| compound | system | functional | remark | energy relative to F on the surface [eV] |
|---|---|---|---|---|
| subsurface interstitial F under the stepped Mo(321) surface | the most weakly bound atom of an adsorbed layer of 10.8 F atoms/nm² (6 per cell), with the others left on the surface, most stable site up to 2.15 Å deep | BEEF-vdW on rescaled rev-vdW-DF2 geometries | the same calculation in rev-vdW-DF2 missed its lab check on pure metals | 4.75 |
| interstitial fluorine impurity just beneath the (111) face of palladium | the most weakly bound atom of an adsorbed layer of 5.0 F atoms/nm² (3 per cell), with the others left on the surface, most stable site 2.15 to 4.3 Å deep | BEEF-vdW on rescaled rev-vdW-DF2 geometries | the same calculation in rev-vdW-DF2 missed its lab check on pure metals; a host atom moved far off its site | 2.22 |
| fluorine interstitial in the subsurface region of NiAl(100) (Al-terminated) | 1.5 F atoms/nm², most stable site 2.15 to 4.3 Å deep | rev-vdW-DF2 | this method missed its lab check on pure metals | 4.80 |
| subsurface interstitial F under the Mo/Si-terminated tetragonal MoSi2(110) surface | the most weakly bound atom of an adsorbed layer of 5.6 F atoms/nm² (3 per cell), with the others left on the surface, most stable site 2.15 to 4.3 Å deep | BEEF-vdW on rescaled rev-vdW-DF2 geometries | the same calculation in rev-vdW-DF2 missed its lab check on pure metals; run without spin, though it may be magnetic; metastable, as a structure with a displaced host atom lies over 1 eV lower | 5.21 |
| subsurface interstitial F under the Al/Ru-terminated RuAl(110) surface | the most weakly bound atom of an adsorbed layer of 5.3 F atoms/nm² (4 per cell), with the others left on the surface, most stable site up to 2.15 Å deep | BEEF-vdW on rescaled rev-vdW-DF2 geometries | the same calculation in rev-vdW-DF2 missed its lab check on pure metals | 4.19 |
| interstitial F in the subsurface region of the Al-terminated γ-TiAl (110) surface | indices of the four-atom cell, the most weakly bound atom of an adsorbed layer of 10.2 F atoms/nm² (7 per cell), with the others left on the surface, most stable site 2.15 to 5 Å deep | r2SCAN+rVV10 on rescaled rev-vdW-DF2 geometries | the same calculation in rev-vdW-DF2 missed its lab check on pure metals; the slab may have a lower magnetic state | 2.60 |
| subsurface interstitial F under the Co/Si-terminated CoSi2(110) surface | the most weakly bound atom of an adsorbed layer of 9.9 F atoms/nm² (8 per cell), with the others left on the surface, most stable site 2.15 to 4.3 Å deep | BEEF-vdW on rescaled rev-vdW-DF2 geometries | the same calculation in rev-vdW-DF2 missed its lab check on pure metals; the layer reconstructs the surface, and other reconstructions may be lower; a host atom moved far off its site; reference state: metastable, as a structure with a displaced host atom lies lower | 3.17 |
| interstitial F in the subsurface of Si-terminated tetragonal WSi2(112) | the most weakly bound atom of an adsorbed layer of 4.8 F atoms/nm² (4 per cell), with the others left on the surface, most stable site up to 2.15 Å deep | r2SCAN+rVV10 on rescaled rev-vdW-DF2 geometries | the same calculation in rev-vdW-DF2 missed its lab check on pure metals; a host atom moved far off its site | 4.13 |